Simulation summary

When the band of the Si-O stretch of O bonded to Hf and Si (mixed with the symmetric Hf-O stretch of O bonded to Hf and Si; the higher in wavenumber of 2 such; one mode per cell) at the reacting site after the step Hf-O-H* + SiH3(NiPr2) → Hf-O-SiH3* + HNiPr2 (earlier: HfCl4 binds at O-H and loses Cl as HCl, then H2O replaces the grafted group's Cl with OH, releasing HCl (three times)) on alpha-cristobalite SiO2 (101) surface carrying 4.9 × 10¹⁴ single silanols/cm² (1.6 nm² cell) is calculated with rev-vdW-DF2 (remark: not checked against measurements; the product may have lower forms), the IR band intensity per simulation cell (electric field along the surface normal) is 9.9 km/mol. When the band of the rock of CH3 bonded to Si (the 3rd highest in wavenumber of 3 such; one mode per cell) at the reacting site after the step O-H* + SiMe3(NMe2) → O-SiMe3* + HNMe2 on Si(111), with one OH on each top Si atom (1.2 nm² cell) is calculated with DFT (PBEsol) (remark: not checked against measurements; an idealized termination; the product may have lower forms; rough, from few k-points), the IR band intensity per simulation cell (sum over both field directions parallel to the surface) is 0.4 km/mol. We ran DFT (PBEsol) on the band of the O-H stretch of hydrogen-bonded OH bonded to two Al (one mode per cell) at the reacting site after the step Ru(dmbd)(CO)3 → Ru(dmbd)(CO)2* + CO (dmbd = 2,3-dimethylbutadiene) on hydroxylated α-Al2O3(0001) (15.3 bridging OH/nm²) (1.4 nm² cell) (remark: not checked against measurements; the product may have lower forms) and found that its IR band intensity per simulation cell (electric field along the surface normal) is 70 km/mol. We ran DFT (PBEsol) on the band of the in-plane vibration of H bonded to three Co (2 modes per cell) at the reacting site after the step aniline → NHPh* + H* (aniline dissociates at a bond to H) on bare Co(0001) (0.8 nm² cell) (remark: not checked against measurements; the product may have lower forms) and found that its IR band intensity per simulation cell (electric field along the surface normal) is 0.2 km/mol. We ran r²SCAN+rVV10 on the band of the Al-N stretch of NH2 bonded to Al (mixed with the motion of the slab's own bonds; rock of NH2 bonded to Al; 5 modes per cell) at the reacting site after the step N-H* + HfCl4 → N-HfCl3* + HCl on NH2/H-terminated AlN(10-10) (one NH2 on each surface Al, one H on each surface N) (0.9 nm² cell) (remark: not checked against measurements; noisy force constants; the product may have lower forms) and found that its IR band intensity per simulation cell (electric field along the surface normal) is 63 km/mol. We ran r²SCAN+rVV10 on the band of the O-H stretch of weakly hydrogen-bonded OH bonded to Ga (one mode per cell) at the reacting site after the step O-H* + SiMe3(NMe2) → O-SiMe3* + HNMe2 on OH/H-terminated GaAs(110) (one OH on each surface Ga, one H on each surface As) (1.4 nm² cell) (remark: not checked against measurements; the product may have lower forms) and found that its IR band intensity per simulation cell (electric field along the surface normal) is 37 km/mol. When the band of the wag of NH2 bonded to Si (one mode per cell) at the reacting site after the step N-H* + SiMe3(NMe2) → N-SiMe3* + HNMe2 on β-Si3N4(10-10) with 4.5 NH2 and 4.5 NH per nm² (1.3 nm² cell) is calculated with HSE06-D3(BJ) (remark: not checked against measurements; the product may have lower forms; less sure, as it couples to atoms that were held), the IR band intensity per simulation cell (electric field along the surface normal) is 30 km/mol. We ran DFT (PBEsol) on the band of the bend of OH bonded to two Zn (mixed with the Mo-O stretch of O bonded to Ga and Mo; the 2nd highest in wavenumber of 3 such; one mode per cell) at the reacting site before the step O-MoO2Cl* + H2O → O-MoO2(OH)* + HCl (earlier: MoO2Cl2 binds at O-H and loses Cl as HCl) on InGaZnO4 (amorphous, surface OH: 6.9 nm⁻²) (1.2 nm² cell) (remark: not checked against measurements; one small patch, and a learned potential made the glass) and found that its IR band intensity per simulation cell (electric field along the surface normal) is 0.5 km/mol.